Q: What does PBEsol give for In2GaRbCl6 (R3, #146)?
A: The lowest Γ-point phonon frequency excluding acoustic modes (imaginary reported as negative) is 32.92 1/cm, the average ε_∞ is 3.620 and the long-wavelength index of refraction (isotropic average) is 1.903.

Task: estimate the PBEsol result for AgNiTi4 (P4/mmm, #123) (on the lattice of Ti4NiCu).
Answer: N(E) within ~0.2 eV of E_F 0.573 states/eV per atom

Q: What does MACE-MPA-0 (machine-learned potential) give for Pb3CGe2 (I-4m2, #119)?
A: The bulk modulus B_0 is 46 GPa.

In experiments on unstrained Ga2O3 (β, monoclinic, C2/m), the static permittivity is 10.
Task: estimate the PBEsol result for β-Ga2O3 (C2/m) (+1.2% biaxial strain in the (100) plane).
Answer: static relative permittivity 12.2

Q: What does r²SCAN+SOC give for ZnPd2Zr (I4/mmm, #139)?
A: The E_form is -0.69 eV atom⁻¹.

Q: What does HSE06 give for CuZr3Hf2 (P4/mmm, #123)?
A: The calculated E_gap is 0.00 eV.

Q: What does vdW-DF-cx give for FeMnSe2 (P-4m2, #115) (on the lattice of MnFeS2) (remark: doubtful)?
A: The N(E) within ~0.2 eV of E_F is 0.602 states/eV per atom, the average band velocity magnitude at E_F is 2.108 10⁵ m/s, the DOS spin polarization near E_F is -17.34 % and the largest single-site spin moment (m_max) is 2.539 μ_B.

Q: What does TM give for Sc2S (P-3m1)?
A: The N(E) within ~0.2 eV of E_F is 1.018 states/eV per atom and the average band velocity magnitude at E_F is 2.205 10⁵ m/s.

Task: estimate the HISS result for L12 Ru3Nb.
Answer: N(E) within ~0.2 eV of E_F 0.856 states/eV per atom and average band velocity magnitude at E_F 6.237 10⁵ m/s

Task: estimate the r2SCAN result for BiBa2Br (C2/m, #12).
Answer: volume 43.7 Å^3/atom

Q: What does PBEsol give for NbHf2CN2 (Imm2, #44)?
A: The calculated E_gap is 0.00 eV.

Q: What does PBEsol give for PbTaTi2 (P4/mmm, #123)?
A: The stiffness matrix element C13 is 89.01 GPa, the stiffness matrix element C33 is 193.8 GPa, the stiffness matrix element C44 is 80.15 GPa, the Voigt-Reuss-Hill Poisson ratio ν_VRH is 0.294, the longitudinal sound speed in the polycrystalline material is 4.405 km s⁻¹ and the shear sound speed (polycrystalline) is 2.381 km s⁻¹.

Task: estimate the r2SCAN result for BiAuRb2 (Cmcm, #63).
Answer: volume 39.8 Å^3/atom

Task: estimate the r²SCAN-L result for Al3CuNiIr (P4mm, #99).
Answer: volume 12.8 Å^3/atom

Task: estimate the OFR2 result for Mo3Ti (Immm, #71).
Answer: volume 15.4 Å^3/atom

Q: What does PET-OMAD-S (machine-learned potential) give for BiCdKCl6 (P312, #149)?
A: The E_form is -1.30 eV atom⁻¹.

Task: estimate the r2SCAN result for InAu2Pd (Fm-3m, #225).
Answer: N(E) within ~0.2 eV of E_F 0.317 states/eV per atom, average band velocity magnitude at E_F 12.07 10⁵ m/s and ΔE (vs. P4/mmm phase) 57.61 meV atom⁻¹

Q: What does PET-MAD-S 1.6 (machine-learned potential) give for TiPtSi (F-43m) (+3% biaxial strain in the (110) plane)?
A: The strain energy is 26.84 meV atom⁻¹ and the half-trace of the in-plane stress tensor (compression negative) is 7.919 GPa.

Task: estimate the rVV10 result for Cd2Zn3Te5 (I-4m2).
Answer: electron effective mass m* 0.05 m0

Q: What does MVS give for Hg5Se2Te3 (I-4m2, #119)?
A: The hole effective mass m_h* harmonically averaged over directions is 0.158 m0.

Task: estimate the SevenNet-l3i5 (machine-learned potential) result for ZnGeIn4O8 (R3m, #160).
Answer: stiffness matrix element C44 38.17 GPa, Voigt-Reuss-Hill Poisson ratio ν_VRH 0.352, longitudinal sound speed in the polycrystalline material 5.417 km s⁻¹, shear sound speed (polycrystalline) 2.590 km s⁻¹ and θ_D from elastic constants 361.8 K

Q: What does PBEsol give for Cs3FrI4 (Cmmm, #65)?
A: The lowest Γ-point phonon frequency excluding acoustic modes (imaginary reported as negative) is 17.79 1/cm, the average ε_∞ is 2.895 and the long-wavelength index of refraction (isotropic average) is 1.702.

Task: estimate the r2SCAN result for TlLiS (P3m1, #156) (+3.38% shear strain between [0001] and [1-100]).
Answer: lowest Γ-point phonon frequency excluding acoustic modes (imaginary reported as negative) 99.57 1/cm, average ε_∞ 5.908 and long-wavelength index of refraction (isotropic average) 2.431

Task: estimate the SevenNet-0 (machine-learned potential) result for Sn5S2Te3 (Cm, #8) (+1% biaxial strain in the (001) plane) (remark: doubtful: it relaxed to a cell whose proportions differ from the given one's by over 8%; without LO-TO splitting).
Answer: ω_max(Γ) 177 1/cm

Task: estimate the WC result for InRhPtSc (F-43m, #216).
Answer: N(E) within ~0.2 eV of E_F 0.743 states/eV per atom and average band velocity magnitude at E_F 4.559 10⁵ m/s

Q: What does vdW-DF2 give for B4N3P (Cm, #8)?
A: The electron effective mass m* is 0.42 m0.

Task: estimate the PBEsol result for Au4In2Sn3BiSb2 (I-42m) (remark: without LO-TO splitting).
Answer: ω_max(Γ) 141 1/cm

Task: estimate the PBEsol result for Cd3PbTe4 (Cm, #8).
Answer: bulk modulus B_0 29 GPa

Task: estimate the PBEsol result for GaMoO4 (I41md, #109).
Answer: E_form -1.88 eV atom⁻¹

Task: estimate the r²SCAN+D4 result for SrCaNBr (P63mc) (on the lattice of SrCaNI).
Answer: static relative permittivity 17.4

Q: What does rSCAN give for Ba2CaSnTe4 (P2/m)?
A: The calculated minimum direct band gap is 2.082 eV.

Q: What does r2SCAN give for WC-type ZrTe (+2.4% biaxial strain in the (10-10) plane, other dimensions held)?
A: The lowest Γ-point phonon frequency excluding acoustic modes (imaginary reported as negative) is 171.2 1/cm.